Computed values

Task: estimate the HSE06 hybrid DFT result for Lu on the Hf site neighboring a Li interstitial defect in monoclinic HfO₂ (space group P2₁/c, No. 14) (charge +1, spin 1/2, about C1 symmetry, nucleus: Hf with 7 O at 2.04 to 2.22 Å, 2.14 Å from the atom with the most spin).
Answer: local spin population from Voronoi analysis -0.014 electrons, s-projected spin magnetization within the atom's PAW sphere -0.001 electrons, p-projected spin magnetization within the atom's PAW sphere -0.001 electrons and integrated d spin density inside the atomic PAW sphere -0.014 electrons

Q: What does HSE06 hybrid DFT give for Ta on the Si site in 4H-SiC (4H polytype, charge 0, spin 1/2, on the quasi-cubic site of Si, about C1 symmetry, nucleus: Si with 4 C at 1.87 to 1.91 Å, 2.99 Å from the atom with the most spin) (remark: not fully relaxed)?
A: The local spin population from Voronoi analysis is 0.017 electrons, the s-projected spin magnetization within the atom's PAW sphere is 0.003 electrons, the p-projected spin magnetization within the atom's PAW sphere is 0.002 electrons and the integrated d spin density inside the atomic PAW sphere is 0.003 electrons.